DFT results

[harmonic transition-state theory on optB88-vdW//rev-vdW-DF2] cyclo[C(CH2CH3)CH2CH2CH2CH2]* → cyclo[C(CH2CH3)CH2CH2CH2CH]* + H* on Ru(10-15) (remark: the same calculation in rev-vdW-DF2 missed its lab check on barriers): 200 °C forward rate constant, log10(k/s⁻¹) = 13.0, 300 °C forward rate constant, log10(k/s⁻¹) = 13.1, 400 °C forward rate constant, log10(k/s⁻¹) = 13.1, log10(k_rev/s⁻¹) at 300 °C, per site at unit coverages = 6.2
[harmonic transition-state theory on optB88-vdW//rev-vdW-DF2] reaction MoCp2Cl* → MoCpCl* + (Cp)* on Mo(110) (remark: the same calculation in rev-vdW-DF2 missed its lab check on barriers; further bonds break past the saddle): 200 °C forward rate constant, log10(k/s⁻¹) = 8.8, 300 °C forward rate constant, log10(k/s⁻¹) = 9.6, 400 °C forward rate constant, log10(k/s⁻¹) = 10.2, log10(k_rev/s⁻¹) at 300 °C, per site at unit coverages = 5.1